## CrBO4 in I-4
PBEsol+U results
volume: 12.0 Å^3/atom